We ran DFT-LDA on wz-AlN:Ca,Si with 16.7% Ca and 16.7% Si as percentages of all cation sites (film orientation (0001), biaxial strain +3%, one Al32Ca8Si8N48 SQS, switching path: uniform, via layered hexagonal) (remark: not checked against measurements) and found that its transition-state energy for polarization switching, relative to the initial polar state is 261.8 meV per formula unit, its relative energy of the reversed state (initial state = 0, dopants not redistributed) is -5.5 meV per formula unit and its half of the polarisation reversal 2P_s along the c-axis is 114.4 μC cm⁻².
When polar o-HfO2 with 12.5% of the cations replaced by Sc and 3.12% of the O sites left vacant as compensation (biaxially strained (+2%) (001) film, single Hf28Sc4O62 SQS, coherent polarization reversal, O-crossing path through Pbcm (cation planes traversed)) is calculated with HSE06 on r2SCAN+rVV10 geometries (remark: not checked against measurements; includes an atom's hop to another site), the transition-state energy for polarization switching, relative to the initial polar state is 192.3 meV per formula unit.
When polar orthorhombic (Pca21) Hf0.5Zr0.5O2 with Gd on 12.5% of the cation sites and F on 6.25% of the anion sites (stress-free, one quasi-random Hf14Zr14Gd4O60F4 cell, uniform polarization reversal with oxygen crossing the cation planes, through Pbcm) is calculated with DFT-LDA (remark: not checked against measurements), the transition-state energy for polarization switching, relative to the initial polar state is 140.9 meV per formula unit, the relative energy of the reversed state (initial state = 0, dopants not redistributed) is 2.1 meV per formula unit and the half of the polarisation reversal 2P_s along the c-axis is 64.2 μC cm⁻².
We ran r2SCAN+rVV10 on polar orthorhombic (Pca21) Hf0.5Zr0.5O2 with Mg on 6.25% of the cation sites and compensating vacancies on 3.12% of the O sites ((111) film at 0% biaxial strain, one quasi-random Hf15Zr15Mg2O62 cell, uniform polarization reversal with the polar and spacer layers swapping roles) (remark: not checked against measurements) and found that its transition-state energy for polarization switching, relative to the initial polar state is 52.7 meV per formula unit, its relative energy of the reversed state (initial state = 0, dopants not redistributed) is 39.6 meV per formula unit, its half of the polarisation reversal 2P_s along the c-axis is 44.9 μC cm⁻² and its projection of the spontaneous electric polarisation onto the film normal is 26.2 μC cm⁻².
When wurtzite GaN with Li on 16.7% of the cation sites and Nb on 16.7% of the cation sites (stress-free, one quasi-random Ga32Li8Nb8N48 cell, uniform polarization reversal through the layered hexagonal structure) is calculated with DFT (PBEsol) (remark: not checked against measurements; a structure has almost no gap, so the k-mesh may be too coarse), the transition-state energy for polarization switching, relative to the initial polar state is 157.7 meV per formula unit and the relative energy of the reversed state (initial state = 0, dopants not redistributed) is -5.6 meV per formula unit.
When Pca2₁ ZrO2:N (3.12% anion-site substitution, 1.56% of O sites vacant for charge compensation) ((111) film, biaxial strain of +2%, Zr32O61N2 cell, homogeneous reversal via Pbcm in which oxygen passes through the cation planes) is calculated with HSE06 on r2SCAN+rVV10 geometries (remark: not checked against measurements), the transition-state energy for polarization switching, relative to the initial polar state is 187.6 meV per formula unit.
We ran DFT-LDA on polar o-HfO2 with 12.5% of the cations replaced by Gd and 3.12% of the O sites left vacant as compensation (biaxially strained (+2%) (001) film, single Hf28Gd4O62 SQS, coherent polarization reversal, O-crossing path through Pbcm (cation planes traversed)) (remark: not checked against measurements) and found that its transition-state energy for polarization switching, relative to the initial polar state is 174.1 meV per formula unit, its relative energy of the reversed state (initial state = 0, dopants not redistributed) is 24.5 meV per formula unit and its half of the polarisation reversal 2P_s along the c-axis is 68.7 μC cm⁻².
We ran r2SCAN+rVV10 on polar orthorhombic (Pca21) HfO2 with Cr on 12.5% of the cation sites and compensating vacancies on 3.12% of the O sites (stress-free, one quasi-random Hf28Cr4O62 cell, uniform polarization reversal with the polar and spacer layers swapping roles) (remark: not checked against measurements; another path to the same state is lower) and found that its transition-state energy for polarization switching, relative to the initial polar state is 110.9 meV per formula unit.
We ran r2SCAN meta-GGA on polar orthorhombic HfO2 (space group Pca2_1) with 3.12% of the cations replaced by La and 1.56% of the anions replaced by H (no applied stress, one quasirandom Hf31LaO63H supercell, lowest-energy route found for polarity inversion of 32 f.u., path unconstrained) (remark: not checked against measurements) and found that its transition-state energy for polarization switching, relative to the initial polar state is 64.5 meV per formula unit.
When wurtzite GaN with Mg on 8.33% of the cation sites and Sn on 8.33% of the cation sites (stress-free, one quasi-random Ga40Mg4Sn4N48 cell, lowest unconstrained path found for polarization reversal in 48 formula units) is calculated with r2SCAN+rVV10 (remark: not checked against measurements), the transition-state energy for polarization switching, relative to the initial polar state is 111.0 meV per formula unit.
When polar Pca2₁ ZrO2 with cation-site fractions of 6.25% Sc and 3.12% W (no applied stress, one quasirandom Zr29Sc2WO64 supercell, lowest-energy route found for polarity inversion of 32 f.u., path unconstrained) is calculated with DFT (PBEsol) (remark: not checked against measurements), the transition-state energy for polarization switching, relative to the initial polar state is 32.4 meV per formula unit.
When polar orthorhombic (Pca21) ZrO2 with Al on 6.25% of the cation sites and H on 3.12% of the anion sites (stress-free, one quasi-random Zr30Al2O62H2 cell, uniform polarization reversal with oxygen crossing the cation planes, through Pbcm) is calculated with DFT-LDA (remark: not checked against measurements), the transition-state energy for polarization switching, relative to the initial polar state is 125.4 meV per formula unit, the relative energy of the reversed state (initial state = 0, dopants not redistributed) is 36.7 meV per formula unit and the half of the polarisation reversal 2P_s along the c-axis is 71.7 μC cm⁻².
We ran DFT-LDA on polar o-ZrO2 with 6.25% of the cations replaced by Lu and 1.56% of the O sites left vacant as compensation (biaxially strained (+2%) (001) film, single Zr30Lu2O63 SQS, coherent polarization reversal, O-crossing path through Pbcm (cation planes traversed)) (remark: not checked against measurements) and found that its transition-state energy for polarization switching, relative to the initial polar state is 132.7 meV per formula unit, its relative energy of the reversed state (initial state = 0, dopants not redistributed) is 2.2 meV per formula unit and its half of the polarisation reversal 2P_s along the c-axis is 66.9 μC cm⁻².
We ran DFT (PBEsol) on wz-GaN:Ca,Si with 16.7% Ca and 16.7% Si as percentages of all cation sites ((0001) thin film, 0% epitaxial strain, one Ga32Ca8Si8N48 SQS supercell, lowest unconstrained path found for ferroelectric switching of 48 f.u.) (remark: not checked against measurements) and found that its transition-state energy for polarization switching, relative to the initial polar state is 82.1 meV per formula unit.
We ran DFT-LDA on polar orthorhombic (Pca21) ZrO2 with Nb on 6.25% of the cation sites and N on 3.12% of the anion sites (stress-free, one quasi-random Zr30Nb2O62N2 cell, uniform polarization reversal through the tetragonal structure) (remark: not checked against measurements) and found that its transition-state energy for polarization switching, relative to the initial polar state is 36.5 meV per formula unit, its relative energy of the reversed state (initial state = 0, dopants not redistributed) is -1.6 meV per formula unit and its half of the polarisation reversal 2P_s along the c-axis is 56.1 μC cm⁻².
We ran DFT-LDA on polar orthorhombic (Pca21) ZrO2 with In on 6.25% of the cation sites and compensating vacancies on 1.56% of the O sites ((111) film at -2% biaxial strain, one quasi-random Zr30In2O63 cell, uniform polarization reversal with the polar and spacer layers swapping roles) (remark: not checked against measurements) and found that its transition-state energy for polarization switching, relative to the initial polar state is 26.7 meV per formula unit, its relative energy of the reversed state (initial state = 0, dopants not redistributed) is 16.0 meV per formula unit and its half of the polarisation reversal 2P_s along the c-axis is 54.3 μC cm⁻².
When wurtzite GaN with Fe on 8.33% of the cation sites (stress-free, one quasi-random Ga44Fe4N48 cell, lowest unconstrained path found for polarization reversal in 48 formula units) is calculated with DFT-LDA (remark: not checked against measurements), the transition-state energy for polarization switching, relative to the initial polar state is 120.0 meV per formula unit.
We ran r2SCAN meta-GGA on HfO2:N,H in the polar Pca21 orthorhombic phase, 3.12% N and 3.12% H anion-site substitution (polar–spacer layer exchange pathway, uniform ferroelectric switching in a Hf32O60N2H2 supercell at zero stress) (remark: not checked against measurements; another path to the same state is lower) and found that its transition-state energy for polarization switching, relative to the initial polar state is 88.9 meV per formula unit.
When wz-ZnO:Na,Ga with 16.7% Na and 16.7% Ga as percentages of all cation sites (no applied stress, one quasirandom Zn32Na8Ga8O48 supercell, lowest-energy route found for polarity inversion of 48 f.u., path unconstrained) is calculated with DFT-LDA (remark: not checked against measurements), the transition-state energy for polarization switching, relative to the initial polar state is 45.6 meV per formula unit.
We ran HSE06 on r2SCAN+rVV10 geometries on polar orthorhombic (Pca21) HfO2 with La on 6.25% of the cation sites and V on 6.25% of the cation sites (stress-free, one quasi-random Hf28La2V2O64 cell, uniform polarization reversal with the polar and spacer layers swapping roles) (remark: not checked against measurements; may be too low, as this method's own top may lie elsewhere; another path to the same state is lower) and found that its transition-state energy for polarization switching, relative to the initial polar state is 5.1 meV per formula unit.
We ran DFT (PBEsol) on polar o-Hf0.5Zr0.5O2 with 3.12% of the cations replaced by Be and 1.56% of the O sites left vacant as compensation (biaxially strained (-2%) (111) film, single Zr16Hf15BeO63 SQS, coherent polarization reversal, O-crossing path through Pbcm (cation planes traversed)) (remark: not checked against measurements) and found that its transition-state energy for polarization switching, relative to the initial polar state is 126.2 meV per formula unit, its relative energy of the reversed state (initial state = 0, dopants not redistributed) is 5.2 meV per formula unit and its half of the polarisation reversal 2P_s along the c-axis is 63.1 μC cm⁻².
When wz-GaN:Zn,Ge with 16.7% Zn and 16.7% Ge as percentages of all cation sites (σ = 0, Ga32Zn8Ge8N48 SQS (one configuration), homogeneous P reversal, wurtzite → h-BN-like → inverted wurtzite) is calculated with DFT (PBEsol) (remark: not checked against measurements), the transition-state energy for polarization switching, relative to the initial polar state is 433.5 meV per formula unit, the relative energy of the reversed state (initial state = 0, dopants not redistributed) is 0.4 meV per formula unit and the half of the polarisation reversal 2P_s along the c-axis is 134.1 μC cm⁻².
We ran HSE06 on r2SCAN+rVV10 geometries on polar o-phase (Pca21) ZrO2 containing uncompensated O vacancies at a site concentration of 3.12% ((001) film at +2% biaxial strain, Zr32O62 cell, lowest unconstrained path found for polarization reversal in 32 formula units) (remark: not checked against measurements; the path passes a structure below both polar states; a path that begins at a vacancy wasn't tried) and found that its transition-state energy for polarization switching, relative to the initial polar state is 8.0 meV per formula unit.
We ran DFT (PBEsol) on polar o-Hf0.5Zr0.5O2 with 12.5% of the cations replaced by Sc and 3.12% of the O sites left vacant as compensation (uniform switching with polar-spacer interchange, (001) film, ε_biax = -2%, one quasirandom Hf14Zr14Sc4O62 cell) (remark: not checked against measurements; the polar phase is strongly distorted) and found that its transition-state energy for polarization switching, relative to the initial polar state is 41.6 meV per formula unit, its relative energy of the reversed state (initial state = 0, dopants not redistributed) is 39.5 meV per formula unit and its half of the polarisation reversal 2P_s along the c-axis is 41.6 μC cm⁻².
We ran r2SCAN meta-GGA on wurtzite AlN with Mg on 25% of the cation sites and Hf on 25% of the cation sites, with the dopants confined to every second basal plane (stress-free, Al24Mg12Hf12N48 cell, uniform polarization reversal through the layered hexagonal structure) (remark: not checked against measurements) and found that its transition-state energy for polarization switching, relative to the initial polar state is 58.8 meV per formula unit, its relative energy of the reversed state (initial state = 0, dopants not redistributed) is 0.0 meV per formula unit and its half of the polarisation reversal 2P_s along the c-axis is 113.1 μC cm⁻².
We ran HSE06 on r2SCAN+rVV10 geometries on Gd-substituted wurtzite GaN (33.3% cation-site substitution) (film orientation (0001), biaxial strain -2%, one Ga32Gd16N48 SQS, switching path: uniform, via layered hexagonal) (remark: not checked against measurements) and found that its transition-state energy for polarization switching, relative to the initial polar state is 399.4 meV per formula unit.
We ran r2SCAN meta-GGA on wz-AlN:Zn,Hf with 16.7% Zn and 16.7% Hf as percentages of all cation sites (film orientation (0001), biaxial strain -2%, one Al32Zn8Hf8N48 SQS, switching path: uniform, via layered hexagonal) (remark: not checked against measurements) and found that its transition-state energy for polarization switching, relative to the initial polar state is 456.2 meV per formula unit, its relative energy of the reversed state (initial state = 0, dopants not redistributed) is -8.0 meV per formula unit and its half of the polarisation reversal 2P_s along the c-axis is 131.5 μC cm⁻².
When Y-substituted wurtzite AlN (8.33% cation-site substitution) ((0001) thin film, +3% epitaxial strain, one Al44Y4N48 SQS supercell, lowest unconstrained path found for ferroelectric switching of 48 f.u.) is calculated with r2SCAN+rVV10 (remark: not checked against measurements), the transition-state energy for polarization switching, relative to the initial polar state is 62.0 meV per formula unit.
We ran DFT (PBEsol) on wurtzite Al0.75Sc0.25N in which Si replaces 2.08% of the cations and C replaces 2.08% of the anions (σ = 0, Al35Sc12SiCN47 SQS (one configuration), homogeneous P reversal, wurtzite → h-BN-like → inverted wurtzite) (remark: not checked against measurements) and found that its transition-state energy for polarization switching, relative to the initial polar state is 97.0 meV per formula unit, its relative energy of the reversed state (initial state = 0, dopants not redistributed) is 17.2 meV per formula unit and its half of the polarisation reversal 2P_s along the c-axis is 116.3 μC cm⁻².
We ran r2SCAN+rVV10 on wurtzite GaN with Li on 8.33% of the cation sites and Ti on 16.7% of the cation sites (stress-free, one quasi-random Ga36Ti8Li4N48 cell, lowest unconstrained path found for polarization reversal in 48 formula units) (remark: not checked against measurements) and found that its transition-state energy for polarization switching, relative to the initial polar state is 81.1 meV per formula unit.
When polar orthorhombic (Pca21) Hf0.5Zr0.5O2 with Sr on 3.12% of the cation sites and Ta on 6.25% of the cation sites (stress-free, one quasi-random Zr15Hf14Ta2SrO64 cell, uniform polarization reversal with oxygen crossing the cation planes, through Pbcm) is calculated with r2SCAN+rVV10 (remark: not checked against measurements), the transition-state energy for polarization switching, relative to the initial polar state is 139.8 meV per formula unit, the relative energy of the reversed state (initial state = 0, dopants not redistributed) is -1.0 meV per formula unit and the half of the polarisation reversal 2P_s along the c-axis is 66.9 μC cm⁻².
We ran HSE06 on r2SCAN+rVV10 geometries on polar Pca2₁ ZrO2 with cation-site fractions of 3.12% Sr and 6.25% Nb (no applied stress, one quasirandom Zr29Nb2SrO64 supercell, single-domain homogeneous reversal, Pbcm-mediated, O crossing from one side of the cation planes to the other) (remark: not checked against measurements) and found that its transition-state energy for polarization switching, relative to the initial polar state is 151.7 meV per formula unit.